DFT results

Calculations on Be substituting for Zn (site 1 of 2) in 4H-ZnS (P63mc) (1 in 16) with PBEsol yield a substitutional energy of -0.34 eV. Calculations on AlPd₂Nb (P4/mmm) with r2SCAN+SOC yield a density of states N(E) averaged over approximately EF ± 0.4 eV of 0.585 states/eV per atom. With r2SCAN+D3(BJ), we obtain for an ultrathin sheet of VSe₂ (vanadium diselenide) (P6̄m2) (3 ML) (remark: doubtful) a valence band maximum below the vacuum level of 5.60 eV. With HSE06, we obtain for a substitutional N impurity at the S site in VNa₃O₃S (R3c) (substitution level 1/4) a calculated largest energy gap near the Fermi level of 2.177 eV, a calculated ε(lowest unoccupied) − ε(highest occupied) of 1.633 eV, a total spin magnetic moment of the cell of 1 μB and a largest on-site spin moment of 0.570 μB.